compound & space group & case & method & result & experiment \\
\hline
beta-yttrium disilicate & C2/m, No. 12 & (110)-oriented surface, 16.1 Å film & PET-MAD-S 1.6 (machine-learned potential) & surface energy 1.16 J/m² & - \\
4Hc-tantalum diselenide & P6_3mc, No. 186 & - & PBE+D3(BJ) & lattice constant a 3.425 Å; lattice constant c 24.77 Å; density 8.944 g/cm³; mean distance to the nearest neighbour 2.593 Å; mean spacing of the layers 6.192 Å & a = 3.434 Å (4Hc); TaSe2 (α): density 8.6 g/cm³ \\